Computed values

WC predicts that Zr₄RhCu (Cmmm) has a density of states within about 0.4 eV of the Fermi energy of 0.692 states/eV per atom.

TASK predicts that WHfS4 (Cmm2) has a density of states within about 0.4 eV of the Fermi energy of 0.433 states/eV per atom.

r2SCAN predicts that Hf₂Zr₂MnFe₃ (P4mm) ((2,2) superlattice) has a density of states within about 0.4 eV of the Fermi energy of 1.010 states/eV per atom, an electron spin polarization in an energy window around E_F of -43.39 % and a largest single-site spin moment (m_max) of 2.888 μ_B.

LDA predicts that PdPtZn₂O₄ (R-3m) ((2,2) superlattice) has a density of states within about 0.4 eV of the Fermi energy of 0.614 states/eV per atom.

r2SCAN predicts that cobalt monosilicide (C2/m) has a density of states within about 0.4 eV of the Fermi energy of 0.508 states/eV per atom.

r2SCAN+SOC gives Ca₂Pt₂Zn (Immm) a density of states within about 0.4 eV of the Fermi energy of 0.365 states/eV per atom.

r2SCAN predicts that Ti₂SeS (P-6m2) ((2,2) superlattice) has a density of states within about 0.4 eV of the Fermi energy of 0.301 states/eV per atom.

PBEsol gives HfWSi (Pnma) a density of states within about 0.4 eV of the Fermi energy of 0.404 states/eV per atom.

PBEsol predicts that SrCaIr₂O₆ (Amm2) ((1,1) superlattice) has a density of states within about 0.4 eV of the Fermi energy of 0.485 states/eV per atom.

rev-vdW-DF2 predicts that silver tetrafluoroaurate (Pmmm) ((1,1) superlattice) has a density of states within about 0.4 eV of the Fermi energy of 0.488 states/eV per atom.

HSE06 predicts that MgCdTe₂ (P4/mmm) has a density of states within about 0.4 eV of the Fermi energy of 0.251 states/eV per atom.

LDA predicts that TaNbMn₂Fe₂ (Imm2) ((1,1) superlattice) has a density of states within about 0.4 eV of the Fermi energy of 1.418 states/eV per atom.